DFT results

Task: estimate the r²SCAN result for Zr5CrSb2 (I4/mcm).
Answer: Zr 4d orbital occupancy per atom 3.2, EF-referenced center of mass of the occupied Zr 4d partial DOS -1.66 eV, Cr 3d orbital occupancy per atom 4.9, EF-referenced center of mass of the occupied Cr 3d partial DOS -1.97 eV, Sb 5s orbital occupancy per atom 1.5 and EF-referenced center of mass of the occupied Sb 5s partial DOS -10.22 eV

Task: estimate the r2SCAN+rVV10 result for triclinic C6H12BO4N2Br (P1).
Answer: O 2p orbital occupancy per atom 4.7, barycentre of the filled part of the O 2p band referenced to the valence band edge Ev -4.18 eV, N 2p orbital occupancy per atom 4.0, barycentre of the filled part of the N 2p band referenced to the valence band edge Ev -5.88 eV, Br 4p orbital occupancy per atom 5.7 and barycentre of the filled part of the Br 4p band referenced to the valence band edge Ev -0.15 eV

Task: estimate the r²SCAN result for tetragonal Y2Zn4GaAl3 (P-4m2).
Answer: Y 4d orbital occupancy per atom 2.4, EF-referenced center of mass of the occupied Y 4d partial DOS -2.21 eV, Zn 3d orbital occupancy per atom 9.9, EF-referenced center of mass of the occupied Zn 3d partial DOS -7.81 eV, Ga 4s orbital occupancy per atom 1.2 and EF-referenced center of mass of the occupied Ga 4s partial DOS -6.91 eV

Task: estimate the r²SCAN result for Pb2EuAtF5 (P4/nmm).
Answer: Eu 4f orbital occupancy per atom 6.8, EF-referenced center of mass of the occupied Eu 4f partial DOS -0.10 eV, At 6p orbital occupancy per atom 5.3, EF-referenced center of mass of the occupied At 6p partial DOS -4.07 eV, F 2p orbital occupancy per atom 5.6 and EF-referenced center of mass of the occupied F 2p partial DOS -7.19 eV

Task: estimate the r²SCAN result for orthorhombic Nb12In3Si (Pmmm).
Answer: Si 3p orbital occupancy per atom 2.8 and EF-referenced center of mass of the occupied Si 3p partial DOS -3.39 eV

Task: estimate the r²SCAN result for cubic Mg3TiNi2 (Fd-3m).
Answer: Ti 3d orbital occupancy per atom 3.2, EF-referenced center of mass of the occupied Ti 3d partial DOS -1.93 eV, Ni 3d orbital occupancy per atom 8.9 and EF-referenced center of mass of the occupied Ni 3d partial DOS -2.04 eV

Task: estimate the r²SCAN result for tetragonal Mg2Ni (I4/mmm).
Answer: Ni 3d orbital occupancy per atom 9.1 and EF-referenced center of mass of the occupied Ni 3d partial DOS -1.86 eV

Q: What does r²SCAN give for tetragonal Ta2RuPd (P4/mmm)?
A: The Ta 5d orbital occupancy per atom is 3.9, the EF-referenced center of mass of the occupied Ta 5d partial DOS is -2.71 eV, the Ru 4d orbital occupancy per atom is 7.2, the EF-referenced center of mass of the occupied Ru 4d partial DOS is -3.04 eV, the Pd 4d orbital occupancy per atom is 9.2 and the EF-referenced center of mass of the occupied Pd 4d partial DOS is -3.92 eV.

Task: estimate the r2SCAN+rVV10 result for rhombohedral K3SbSe3S (R3c).
Answer: K 3p orbital occupancy per atom 6.0, barycentre of the filled part of the K 3p band referenced to the valence band edge Ev -12.96 eV, Sb 5s orbital occupancy per atom 1.4, barycentre of the filled part of the Sb 5s band referenced to the valence band edge Ev -9.91 eV, Sb 5p orbital occupancy per atom 2.6 and Se 4p orbital occupancy per atom 4.8

Task: estimate the r²SCAN result for MoPt5Zn4 (P4/mmm).
Answer: Mo 4d orbital occupancy per atom 5.2, EF-referenced center of mass of the occupied Mo 4d partial DOS -2.97 eV, Pt 5d orbital occupancy per atom 9.2, EF-referenced center of mass of the occupied Pt 5d partial DOS -3.64 eV, Zn 3d orbital occupancy per atom 10 and EF-referenced center of mass of the occupied Zn 3d partial DOS -7.45 eV

Q: What does r2SCAN+rVV10 give for C20H10O18Sm2 (P-1)?
A: The Sm 5d orbital occupancy per atom is 1.2, the barycentre of the filled part of the Sm 5d band referenced to the valence band edge Ev is -4.07 eV, the H 1s orbital occupancy per atom is 0.5, the barycentre of the filled part of the H 1s band referenced to the valence band edge Ev is -6.46 eV, the C 2p orbital occupancy per atom is 2.4 and the barycentre of the filled part of the C 2p band referenced to the valence band edge Ev is -5.16 eV.

Task: estimate the r2SCAN+U result for double perovskite LiLa2MoO6.
Answer: O 2p orbital occupancy per atom 4.8 and barycentre of the filled part of the O 2p band referenced to the valence band edge Ev -3.46 eV

Task: estimate the r²SCAN result for tetragonal LaPt3As (P4/nmm).
Answer: La 5d orbital occupancy per atom 2.0, EF-referenced center of mass of the occupied La 5d partial DOS -3.44 eV, La 4f orbital occupancy per atom 0.2, EF-referenced center of mass of the occupied La 4f partial DOS -2.38 eV, Pt 5d orbital occupancy per atom 8.9 and EF-referenced center of mass of the occupied Pt 5d partial DOS -3.48 eV

Task: estimate the r2SCAN+U result for monoclinic CaGe2VO6 (C2/c).
Answer: O 2p orbital occupancy per atom 5.1 and barycentre of the filled part of the O 2p band referenced to the valence band edge Ev -5.61 eV

Q: What does r2SCAN+rVV10 give for trigonal Zr3Te4S2 (P3m1)?
A: The Zr 4d orbital occupancy per atom is 2.8, the Te 5s orbital occupancy per atom is 1.8, the EF-referenced center of mass of the occupied Te 5s partial DOS is -11.15 eV, the Te 5p orbital occupancy per atom is 4.3, the EF-referenced center of mass of the occupied Te 5p partial DOS is -2.68 eV and the S 3p orbital occupancy per atom is 4.6.

Task: estimate the r2SCAN+U result for orthorhombic CrRuO4 (Cmmm).
Answer: Cr 3d orbital occupancy per atom 4.0, EF-referenced center of mass of the occupied Cr 3d partial DOS -2.93 eV, Ru 4d orbital occupancy per atom 5.7, EF-referenced center of mass of the occupied Ru 4d partial DOS -4.10 eV, O 2p orbital occupancy per atom 4.8 and EF-referenced center of mass of the occupied O 2p partial DOS -4.15 eV

Q: What does r2SCAN+rVV10 give for hexagonal Dy6FeSb2 (P-62m)?
A: The Sb 5p orbital occupancy per atom is 3.8 and the EF-referenced center of mass of the occupied Sb 5p partial DOS is -3.10 eV.

Q: What does r²SCAN give for cubic LiRa2AtO6 (Fm-3m)?
A: The At 6p orbital occupancy per atom is 1.5, the barycentre of the filled part of the At 6p band referenced to the valence band edge Ev is -4.95 eV, the O 2p orbital occupancy per atom is 5.1 and the barycentre of the filled part of the O 2p band referenced to the valence band edge Ev is -1.51 eV.

Task: estimate the r²SCAN result for monoclinic RaSrCe2O6 (P21/m).
Answer: Ce 5d orbital occupancy per atom 1.5, barycentre of the filled part of the Ce 5d band referenced to the valence band edge Ev -2.21 eV, Ce 4f orbital occupancy per atom 0.9, barycentre of the filled part of the Ce 4f band referenced to the valence band edge Ev -0.93 eV, O 2p orbital occupancy per atom 4.9 and barycentre of the filled part of the O 2p band referenced to the valence band edge Ev -1.36 eV

Q: What does r2SCAN+U give for rhombohedral NiFe2(PO4)3 (R-3c)?
A: The O 2p orbital occupancy per atom is 5.1 and the EF-referenced center of mass of the occupied O 2p partial DOS is -2.97 eV.

Q: What does r²SCAN give for orthorhombic ScPd2Ga2 (Pmmn)?
A: The Sc 3d orbital occupancy per atom is 1.7, the EF-referenced center of mass of the occupied Sc 3d partial DOS is -2.02 eV, the Pd 4d orbital occupancy per atom is 9.3, the EF-referenced center of mass of the occupied Pd 4d partial DOS is -3.53 eV, the Ga 4s orbital occupancy per atom is 1.2 and the EF-referenced center of mass of the occupied Ga 4s partial DOS is -6.74 eV.

Q: What does r²SCAN give for cubic Sr4Ir6O19 (I23)?
A: The Ir 5d orbital occupancy per atom is 6.4, the EF-referenced center of mass of the occupied Ir 5d partial DOS is -4.47 eV, the O 2p orbital occupancy per atom is 4.9 and the EF-referenced center of mass of the occupied O 2p partial DOS is -4.10 eV.

Q: What does r2SCAN+rVV10 give for triclinic C16H17ClN4OS (P-1)?
A: The N 2p orbital occupancy per atom is 3.5, the barycentre of the filled part of the N 2p band referenced to the valence band edge Ev is -4.82 eV, the S 3p orbital occupancy per atom is 3.8, the barycentre of the filled part of the S 3p band referenced to the valence band edge Ev is -2.87 eV, the Cl 3p orbital occupancy per atom is 5.1 and the barycentre of the filled part of the Cl 3p band referenced to the valence band edge Ev is -3.50 eV.

Task: estimate the r²SCAN result for cubic Ho4FeGa12 (Im-3m).
Answer: Ga 4p orbital occupancy per atom 2.0 and EF-referenced center of mass of the occupied Ga 4p partial DOS -3.47 eV